Calculated properties

reaction Ru(dmpd)2(g) + 14 (CH3)2NNH2(g) → Ru(s) + 14 CH3NCH2(g) + 14 HCN(g) + 25 H2(g), dmpd: 2,4-dimethylpentadienyl / r²SCAN+rVV10//rev-vdW-DF2 (remark: this method missed its lab check, putting depositions too far uphill) / electronic contribution to the reaction energy: 30.92 eV / free energy change of the reaction at 200 °C, 1 bar of each gas: -2.57 eV / free energy change of the reaction at 300 °C, 1 bar of each gas: -8.06 eV / free energy change of the reaction at 400 °C, 1 bar of each gas: -13.63 eV
reaction Pt(acac)2(g) + SiH3N(CH3)2(g) → PtSi(s) + 2 CH3C(O)CHCCH2(g) + CH3NCH2(g) + H2(g) + 2 H2O(g), acac: acetylacetonate / r²SCAN+rVV10//rev-vdW-DF2 (remark: this method missed its lab check, putting depositions too far uphill) / electronic contribution to the reaction energy: 2.57 eV / free energy change of the reaction at 200 °C, 1 bar of each gas: -0.90 eV / free energy change of the reaction at 300 °C, 1 bar of each gas: -1.56 eV / free energy change of the reaction at 400 °C, 1 bar of each gas: -2.21 eV